Computed values

DFT-PBEsol predicts that rhombohedral BaNiO8Se2 (R-3, no. 148) has a largest local magnetic moment (spin contribution) of 1.582 μ_B. DD-PBE0 predicts that a Ca atom occupying an Y lattice site (CaY) in orthorhombic LaO3Y (Pnma, no. 62) (1 in every 8 substituted) (remark: doubtful: the run may have ended in a false, metastable or unconverged electronic or spin state) has a largest local magnetic moment (spin contribution) of 0.232 μ_B. r²SCAN+D3(BJ) gives a Br atom occupying an O lattice site (BrO) (next to 2 Sc and 1 Ta) in wolframite-type O4ScTa (1 in every 16 substituted) (remark: doubtful: differences from other cells or methods may come from unequal k-meshes, smearings or other settings) a largest local magnetic moment (spin contribution) of 0.291 μ_B. hybrid DFT (HSE06) predicts that a Cu atom occupying a Fe lattice site (CuFe) in cubic FeNiO6Sr2 (Fm-3m, no. 225) (1 in every 4 substituted) has a largest local magnetic moment (spin contribution) of 3.368 μ_B. DFT-PBEsol gives cubic F6K2Mn a largest local magnetic moment (spin contribution) of 2.487 μ_B. EV93 gives the (001) surface of LaFeF6 (Fm-3m) (8.5 Å film) a largest local magnetic moment (spin contribution) of 4.183 μ_B. r²SCAN+rVV10 gives a (001) slab of tetragonal Br7Mn2Rb3 (I4/mmm, no. 139) (13.6 Å slab) (remark: not the ground state) a largest local magnetic moment (spin contribution) of 4.596 μ_B. hybrid DFT (HSE06) gives a (110) slab of tetragonal Fe4NiPd4 (I4/mmm, no. 139) (11.4 Å slab) a largest local magnetic moment (spin contribution) of 3.536 μ_B. DFT (r2SCAN) predicts that orthorhombic Hf2O8TiV (Pmmm, no. 47) has a largest local magnetic moment (spin contribution) of 0.896 μ_B. DFT (r2SCAN) gives a (110) slab of tetragonal O4RuTa (I41md, no. 109) (4.8 Å slab) a largest local magnetic moment (spin contribution) of 0.638 μ_B. HISS gives trigonal PtSTe3Ti (P3m1, no. 156) a largest local magnetic moment (spin contribution) of 0.068 μ_B. vdW-DF-cx gives a neutral H interstitial (H_i) in tetragonal Al4Co3Rh (P4/mmm, no. 123) (32-atom host supercell) a largest local magnetic moment (spin contribution) of 0.027 μ_B. r²SCAN+rVV10 predicts that a neutral F interstitial (F_i) in trigonal BaFeO6Os (P312, no. 149) (27-atom host supercell) (remark: doubtful) has a largest local magnetic moment (spin contribution) of 3.127 μ_B. HSE12s predicts that rhombohedral S8Sn3V (R-3m, no. 166) has a largest local magnetic moment (spin contribution) of 1.815 μ_B. PBEsol+U predicts that cubic NiO6OsTl2 (Fm-3m, no. 225) (remark: not the ground state) has a largest local magnetic moment (spin contribution) of 1.749 μ_B. DFT-PBEsol predicts that a neutral Mo interstitial (Mo_i) in orthorhombic AlMoO8Sr4 (Cmmm, no. 65) (28-atom host supercell) (remark: doubtful: differences from other cells or methods may come from unequal k-meshes, smearings or other settings) has a largest local magnetic moment (spin contribution) of 1.927 μ_B.